HSE06 gives a random substitutional alloy of Sr4Hf1.429Ti1.571O10 (I4/mmm, no. 139) a computed band-gap energy of 3.95 eV. r2SCAN predicts that a S–S defect pair (S_O–S_O) in beta-gallium sesquioxide (C2/m, no. 12) has a metastable ε(3+/2+) − Ev of -0.27 eV, a metastable ε(2+/+) − Ev of 1.47 eV and a metastable ε(+/0) − Ev of 1.02 eV. r2SCAN gives orthorhombic Ag1 Cu2 P1 S4 (Pmn21, no. 31) a hull distance of 0.0 meV/atom, a cohesion energy of 3.57 eV per atom and a theoretical density of 4.43 g/cm³. r²SCAN+rVV10 predicts that the (100) surface of Sn3GeTe4 (P4/mmm) (ending in half a plane of Sn2Te2 over SnGeTe2) has a γ_avg of 0.47 J m⁻² and an average of the principal surface stresses (mean of both faces, tension positive) of 0.3 N/m. r2SCAN predicts that trigonal lanthanum oxyselenide (P-3m1, no. 164) has a hull distance of 0.0 meV/atom, a cohesion energy of 6.61 eV per atom and a theoretical density of 6.20 g/cm³. r²SCAN+rVV10 with HSE06 band edges gives a missing Se atom (v_Se) in rhombohedral Cd4 Se5 Zn1 (R3m, no. 160) (3a site (0, 0, 0.45), most favorable growth conditions for the defect) (remark: further charges may be stable) a formation energy for EF in the middle of the band gap of 1.16 eV. HSE06 gives a Zr–C defect pair (Zr_Al–C_Al) in α-aluminum(III) oxide (remark: C_Al–Zr_Al(0) has rearranged away from the named sites) a binding energy (isolated defects minus complex) for neutral defects of 3.14 eV. r²SCAN+U predicts that an orthorhombic magnesium ferrite(001) slab (Imma, no. 74) (a half-occupied layer of Fe2O4 termination above Fe) has a computed surface electronic gap of 1.16 eV. r2SCAN gives a random substitutional alloy of CuAlSSe (I-42d, no. 122) an atomic volume of 19.9 Å^3/atom. r²SCAN+rVV10 with HSE06 band edges gives Zn vacancy in CdZnTe2 (Cm) (site 2a at 0.49 0 0.49, in the growth that favours it most) an E_form at the VBM (q = +3) of 2.08 eV, an E_form at the VBM (q = +2) of 1.68 eV, an E_form at the VBM (q = +1) of 2.49 eV, an E_form at the VBM (q = 0) of 1.69 eV, an E_form at the VBM (q = -1) of 1.77 eV and an E_form at the VBM (q = -2) of 2.39 eV. r2SCAN gives an orthorhombic La1 N5 Si3(010) slab (P212121, no. 19) (La termination above N, Si and N, from the bulk band edges) an electron affinity χ of 0.09 eV. r²SCAN+rVV10 predicts that rhombohedral P2 Sc1 Se6 (R3, no. 146) has an E_form of -0.55 eV per atom. r²SCAN+rVV10 with HSE06 band edges gives tetragonal As4 Cd1 Ge1 In2 (I-42m, no. 121) a p-type Fermi-level pinning energy relative to the valence band maximum of 0.12 eV and an n-type doping limit (E_CBM − EF) of -0.31 eV. r²SCAN with HSE06 band edges predicts that the O self-interstitial (O_i) in triclinic Br1 Mo1 Nd1 O4 (P-1, no. 2) (in the growth regime where the defect forms most readily) (remark: further charges may be stable) has an E_form at the VBM (q = 0) of 3.38 eV, an E_form at the VBM (q = -1) of 4.98 eV and an E_form at the VBM (q = -2) of 6.34 eV. r²SCAN+rVV10 with HSE06 band edges gives P on Si's site in GeSiSe3 (C2/m) (in the growth that favours it most) a formation energy for EF in the middle of the band gap of 1.13 eV. HSE06 predicts that an O dopant on a F site (O_F) in monoclinic Ag2 F8 Zn3 (C2/m, no. 12) (Wyckoff site 4i, x = 0.1, y = 0, z = 0.67) (remark: further charges may be stable) has an acceptor ionization energy (0/−) of 1.38 eV and an Ec − ε(0/−) of 2.21 eV.